Calculated properties

PBEsol gives Mn4BC [I422] a cell volume per atom of 8.3 Å³ per atom.
LDA predicts that Mo3Ag intermetallic [Pm-3n] has a mean density of states in a window of roughly ±0.2 eV centred on E_F of 0.724 states/eV per atom.
PET-OMAD-S (machine-learned potential) predicts that Ti5Pd intermetallic [Cmmm] (remark: without LO-TO splitting) has an ω_max(Γ) of 270 cm^-1.
PBEsol predicts that SrPb3S4 (strontium lead sulfide) [Cmmm] has an elastic Debye temperature θ_D of 242.3 K.
HISS gives TiCrN [P4/nmm] (remark: without LO-TO splitting) an ω_max(Γ) of 660 cm^-1.
rMS-RPBEl gives BaCu2As2 [P4/nmm] (+1.2% shear strain between [001] and [100]) a mean density of states in a window of roughly ±0.2 eV centred on E_F of 0.381 states/eV per atom, a strain energy of 0.526 meV per atom and a tangential stress of 0.700 GPa.
Stillinger-Weber (force field) gives Hg4ZnSe4Te [I-4m2] (remark: without LO-TO splitting) an ω_max(Γ) of 299 cm^-1.
HSE06 predicts that ScNi4In intermetallic [Cmmm] has a calculated electronic band gap of 0.00 eV.